Simulation summary

We ran HSE on the magnesium acetylide(100) surface (P42/mnm) (7.8 Å thick film) and found that its computed smallest direct gap is 4.203 eV. When the Y2PbTe4(001) surface (C2/m) (13.6 Å thick film) is calculated with HSE, the computed smallest direct gap is 1.106 eV. We ran HSE on NaMg2AlS4 (I-42m) and found that its computed smallest direct gap is 4.536 eV. When the ordered Hg0.4Zn0.6S(010) surface (Imm2) (9.9 Å thick film) is calculated with DFT-LDA, the computed smallest direct gap is 1.283 eV. We ran vdW-DF-C09 on Sr2Zn3As2O2 (I4/mmm) and found that its computed smallest direct gap is 0.663 eV. We ran r²SCAN on the (101) surface of Ca4InSb (P4/mmm) (12.9 Å film) and found that its computed smallest direct gap is 0.180 eV. When the ordered ScP0.5As0.5(11-20) surface (R-3m) (7.5 Å thick film) is calculated with HISS (remark: doubtful), the computed smallest direct gap is 0.907 eV. We ran HSE06+D3 on Zr3S2Se3Te (Cm) and found that its computed smallest direct gap is 0.607 eV.